First-principles data

transition-state theory on rev-vdW-DF2//r2SCAN+rVV10 gives the reaction O-Si(OMe)3* + H2O → O-Si(OH)(OMe)2* + MeOH (co-reactant's ligand exchange; following O-H* + Si(OMe)4 → O-Si(OMe)3* + MeOH; the grafted Si is bonded to one O of the surface) on amorphous SiO2 with 4.1 OH per nm² (1.45 nm² cell) (remark: r2SCAN+rVV10 missed its lab check on barriers; a higher saddle may lie on the way; one patch of a glass that a learned potential made) a log10(k/s⁻¹) from the adsorbed state at 300 °C of 3.0 and a log10(k/s⁻¹) from the adsorbed state at 400 °C of 4.1. transition-state theory on rev-vdW-DF2//r2SCAN+rVV10 predicts that the reaction PH2C(CH3)3(g) → PHC(CH3)3* + H* (dissociative adsorption) at the two atoms of one dimer (bare Ge and bare Ge) on 2×1 reconstruction of the clean Ge(001) surface (2.56 nm² simulation cell) (remark: r2SCAN+rVV10 missed its lab check on barriers) has a log10(k/s⁻¹) from the adsorbed state at 300 °C of 5.9, a log10(k/s⁻¹) from the adsorbed state at 400 °C of 7.0 and a log10(k/s⁻¹) from the adsorbed state at 500 °C of 7.7.